compound, space group, theory, ρ × λ (worst axis) [×10⁻¹⁶ Ω m²]
tetragonal GaZnV, "P4/nmm, #129", DFT (r2SCAN), 28.6